Simulation summary

amorphous In-Zn oxide (In:Zn = 2:1), O atom (bonded to 2 In and 2 Zn; 2.60 Å from the defect) at an O vacancy holding two H (charge 0; as two H on metals; the missing O was bonded to 4 In; nearest metals In at 2.1 Å, In at 2.3 Å, In at 2.4 Å, In at 2.8 Å and Zn at 3.7 Å) by r²SCAN (remark: such values missed their lab check; a learned potential made the glass) → ¹⁷O quadrupolar coupling constant C_Q 3.13 MHz, EFG asymmetry parameter η 0.85